Computed values

Compound, Symmetry, System, Theory, Remark, Result
free pair of neutral helium and fluorine atoms, -, "lowest-energy state found, zero impact parameter, as a function of c.m. collision energy", scalar-relativistic CCSD(T), not checked against measurements, classical turning point at 1 eV 1.414 Å; classical turning point at 3 eV 1.147 Å; classical turning point at 10 eV 0.845 Å; classical turning point at 30 eV 0.564 Å; classical turning point at 100 eV 0.3815 Å; classical turning point at 300 eV 0.2485 Å
amorphous indium gallium zinc oxide (In:Ga:Zn = 3:1:1 in atomic ratio) with interstitial hydrogen, -, model 4 (168 atoms/cell), DD-PBE0 + transition-state theory with r2SCAN prefactors, "a learned potential made the glass; the activation energy is too high, to judge by measurements", "log10 of the defect diffusivity in cm²/s, charge +1, 100 °C -16.5; log10 of the defect diffusivity in cm²/s, charge +1, 200 °C -13.5; log10 of the defect diffusivity in cm²/s, charge +1, 300 °C -11.6; log10 of the defect diffusivity in cm²/s, charge +1, 400 °C -10.1"
the reaction HCOOH* → HCOO* + H* on Mo(110) precovered with 2.7 CH2CHCH2 per nm², -, 1.12 nm² cell, rev-vdW-DF2, "the barrier may be too high, as the path starts above the reactants' lowest state", "dTS(O-H), breaking bond 1.21 Å; ν_imag of the transition state (magnitude, slab frozen) 983 cm⁻¹; transition-state net Bader charge of the adsorbate -0.44 e; ZPE correction to the forward barrier -0.15 eV"
4H-SiC, -, "boron-on-carbon substitution, 4H, C(k) site, neutral charge state, 1 unpaired electron, defect concentration 1 × 10²⁰ cm⁻³, directionally averaged", r2SCAN + T-matrix and Boltzmann transport, "this method missed its lab check; leaves out scattering by the defect's spin or reorientation; rough, as its electronic state depends on the k-points; the force constants are rough", phonon thermal conductivity at 300 K with the defect's mass mismatch but unchanged force constants 428 W/(m K); κ_lat at 300 K with the defect modeled as a pure force-constant perturbation 212 W/(m K)
YNiP, "P6₃/mmc, hexagonal", relaxed using the r2SCAN functional, r²SCAN, -, "ρ₀λ product along a (constant mean free path approximation) 14.8 ×10⁻¹⁶ Ω m²; c-axis ρ₀λ figure of merit in the constant-mean-free-path approximation 19.6 ×10⁻¹⁶ Ω m²; ρλ (constant λ, from direction-averaged σ) 16.1 ×10⁻¹⁶ Ω m²"
low-density non-crystalline InGaZnO₄ (mass density 5.24 g/cm³), -, "Ga atom (neighbours O at 1.81, 1.83 and 1.85 Å; H at 1.64 Å; nearest metal Zn at 2.74 Å; 1.64 Å from the defect) at an O vacancy holding one H (charge -1; as H on metal; the missing O was bonded to 2 Ga and 1 Zn; nearest metals Ga at 1.8 Å, Ga at 1.9 Å, Zn at 2.4 Å, Zn at 3.1 Å and Zn at 3.3 Å)", HSE06 ΔSCF on r2SCAN geometries, "not checked against measurements; a learned potential made the glass; metals trap two of the electrons, and in HSE06 such forms are almost never as stable as charge +1; without the cell's charged background, about 0.2 eV higher per unit of positive charge", Ga 2p core-level shift (CLS) from the mean Ga binding energy in the pristine film 0.14 eV
the gas-phase reaction SnI4 + HF → SnFI3 + HI, -, -, transition-state theory on PBE0-D3(BJ), not checked against measurements; the barrier from the reactants' complex may be much higher, "log10(k_obs/s⁻¹) under pseudo-first-order conditions, 100 Pa co-reactant, 200 °C -6.1; log10(k_obs/s⁻¹) under pseudo-first-order conditions, 100 Pa co-reactant, 300 °C -4.4; log10(k_obs/s⁻¹) under pseudo-first-order conditions, 100 Pa co-reactant, 400 °C -3.2"
sphalerite-structure Al₀.₆₇Sc₀.₃₃N:Gd (8.33 at.% of cations), -, "unstressed, disorder represented by a single Al₂₈Sc₁₆Gd₄N₄₈ quasirandom cell", HSE06 on r2SCAN+rVV10 geometries, not checked against measurements, "energy difference from the wurtzite phase, E − E_wurtzite 131.5 meV per formula unit"